Formula	System	Functional	Remark	Result
amorphous Al₂O₃ on an amorphous InGaZnO₄ substrate	Ga atom (bonded to 3 O at 1.87 to 1.96 Å and 1 Zn at 2.45 Å; 1.5 Å from the defect's centre; 0.5 Å into the amorphous InGaZnO4 from the interface) at an O vacancy (charge 0; 0.2 Å into the amorphous InGaZnO4 from the interface) in a stack	r2SCAN ΔSCF on HSE06 geometries	atoms' shifts narrowly missed their lab check; one small model of the interface	core-level Ga 2p binding-energy shift (relative to the mean line inside the amorphous InGaZnO4 without the defect) -0.87 eV
Ge-I	As_Ge-Al_Ge pair, experimental lattice constants, q = 0, C_3v point group	DFT-HSE06	-	mean distance from Al to 3 Ge neighbours (for the defect's Al, 64-site cell, one k-point) 2.444 Å
a-In-Ga-O (cation ratio In:Ga = 1:2)	metal with a share of the trapped electrons at interstitial H (charge -1; with two electrons trapped on metals)	HSE06 ΔSCF on r2SCAN geometries	not checked against measurements; a learned potential made the glass; some sites aren't minima in HSE06; most sites include a lasting rearrangement of the glass; most sites are probably less stable than at charge +1	scatter (1σ) of the core-level Ga 2p binding-energy shift (over 19 sites where that is Ga) 0.25 eV
hydroxylated wurtzite ZnO(10-10), with 3.0 terminal OH, 3.0 bridging OH and 3.0 H2O per nm²	Hf atom (in C8H25HfN4; bonded to 4 N, and to O of the surface) of reacted Hf(NMe2)4 (turned into C8H25HfN4 (with H from the slab, on O)), coverage 0.75 per nm²	r2SCAN ΔSCF on r2SCAN+rVV10 geometries	its lab check passed, but had no case like this; its calibration, in a metal, may not carry over; other products may be lower; less sure for a transition metal in a compound	core-level Hf 4f7/2 binding energy (from the vacuum level of the adsorbate-free surface, calibrated to one measured line) 20.12 eV